Simulation summary

Compound, Space group, System, Functional, Remark, ¹⁷O HFC principal value A_ii (lowest in magnitude) [MHz], ¹⁷O A-tensor eigenvalue of intermediate magnitude [MHz], Principal component of A(¹⁷O) with the largest absolute value [MHz], Core spin-polarisation contribution to A_iso(¹⁷O) [MHz]
polar orthorhombic HfO₂, Pca2₁, "Ta–Sr defect pair (Ta_Hf–Sr_Hf), charge -2, spin 1/2, about C1 symmetry, nucleus: O with 1 Ta at 2.05 Å and 2 Hf at 2.12 to 2.16 Å, 2.05 Å from the atom with the most spin", DFT-HSE06, the electron may be partly the host's own, -4.65, 7.47, 8.31, 1.41